| formula | symmetry | method | remark | highest phonon frequency at q = 0 for the cell used in the calculation [cm^-1] |
|---|---|---|---|---|
| Sn6Se2Te3S | C2, no. 5 | PET-MAD-S 1.6 (machine-learned potential) | doubtful: the cells may differ in a second way, such as a distortion that only some of them made, so their differences needn't come from the stated change | 179.7 |